Within DFT (PBEsol), Ba<sub>2</sub>AlNbO<sub>6</sub> (space group P4/mmm) (remark: without LO-TO splitting) is found to have a highest phonon wavenumber at q = 0 (without LO–TO splitting) of 684 1/cm. CsInBr2 (space group C2/c) was studied in DFT (r2SCAN), where its hole eff. mass (directional harmonic avg.) equals 0.796 m₀.